DFT results

MgZn4Se5 (space group I-4)
functional: DFT (PBEsol)
calculated bandgap: 1.5 eV

RhNbO4 (space group P2/c)
functional: hybrid DFT (HSE06)
calculated bandgap: 2.0 eV

Ti2CuPtAl4 (space group P4/mmm)
functional: DFT (r2SCAN)
calculated bandgap: 0.0 eV

Rh2Pd (space group P-3m1)
functional: hybrid DFT (HSE06)
calculated bandgap: 0.0 eV

CoPtNi2Al2 (space group P4mm), (110) surface, 6.0 Å film
functional: DFT (r2SCAN)
calculated bandgap: 0.0 eV

Zr8C3N2 (space group C2/m), (110) surface, 16.7 Å film
functional: r2SCAN+SOC
calculated bandgap: 0.0 eV

Zr3Ti2Zn (1 1 0) surface (space group P4/mmm), 4.3 Å thick
functional: DFT (r2SCAN)
calculated bandgap: 0.0 eV

Zr5S2 (0 0 1) surface (space group C2/c), 15.9 Å thick
functional: BEEF-vdW
calculated bandgap: 0.0 eV

ThAsS (space group P4/nmm), (100) surface, 7.9 Å film
functional: DFT (r2SCAN)
calculated bandgap: 0.6 eV

RhPd4Ni4, (100) surface slab, approximately 8 Å thick, indexed in the ordered unit cell, with Au on the outermost Ni sites
functional: DFT (PBEsol)
calculated bandgap: 0.0 eV

Rb2KCoH6 (1 1 0) surface (space group Fm-3m), 5.9 Å thick
functional: hybrid DFT (HSE06)
calculated bandgap: 2.8 eV

BaCuSn3 (space group I4mm)
functional: DFT (PBEsol)
calculated bandgap: 0.0 eV

NbAu5 (space group P2/m)
functional: DFT (PBEsol)
calculated bandgap: 0.0 eV

Ir3InAl2 (space group P4/mmm), (110) surface, 6.3 Å film
functional: DFT (r2SCAN)
calculated bandgap: 0.0 eV

Ir6CoGa5 (space group Immm), (001) surface, 12.7 Å film
functional: DFT-LDA
calculated bandgap: 0.0 eV

CdZn3S2Te2 (11-20) surface (space group P3m1), 10.3 Å thick
functional: HISS+SOC
calculated bandgap: 2.5 eV

GeSb2Te4 (space group R3m), sheet, 1 layer
functional: rev-vdW-DF2
calculated bandgap: 0.4 eV

NaAg2Tl3S6 (space group C2/m)
functional: hybrid DFT (HSE06)
remark: doubtful
calculated bandgap: 0.7 eV

HfZr2Cr2N5 (1 0 0) surface (space group C2/m), 10.4 Å thick
functional: DFT (r2SCAN)
calculated bandgap: 0.0 eV

CaAg2GaS4 (space group I-42m), (100) surface, 10.2 Å film
functional: HISS
calculated bandgap: 0.0 eV

Cs2Pb2STe2 (space group C2/m), (010) surface, 13.1 Å film
functional: DFT (PBEsol)
calculated bandgap: 0.9 eV

SnGeSeS (space group Pc)
functional: B1WC
calculated bandgap: 1.4 eV

AlGa3Ge4O14 (space group P1)
functional: PBEsol0
calculated bandgap: 5.6 eV

AuCu5 (1 0 0) surface (space group Cmmm), 5.5 Å thick
functional: hybrid DFT (HSE06)
calculated bandgap: 0.0 eV

Ni3Au2CuSn6 (space group P-3m1)
functional: hybrid DFT (HSE06)
calculated bandgap: 0.0 eV

Pb3S2I2 (1 1 0) surface (space group C2/m), 12.3 Å thick
functional: DFT (r2SCAN)
calculated bandgap: 2.1 eV

Ti3Co2Al3 (10-10) surface (space group P-62m), 17.4 Å thick
functional: DFT (r2SCAN)
calculated bandgap: 0.0 eV

Zr2CoGe2 (space group C2/m)
functional: HSE12s
calculated bandgap: 0.0 eV

CaCu2Al (space group R3m)
functional: DFT-LDA
calculated bandgap: 0.0 eV

Nb5Al3 (1 0 1) surface (space group I4/mcm), 9.1 Å thick
functional: hybrid DFT (HSE06)
calculated bandgap: 0.0 eV

Pd6SnTe2 (1 0 0) surface (space group I4mm), 8.0 Å thick
functional: hybrid DFT (HSE06)
calculated bandgap: 0.0 eV

Rb2SrZn2Se4 (space group C2/m)
functional: GW (G₀W₀@HSE06)
calculated bandgap: 3.3 eV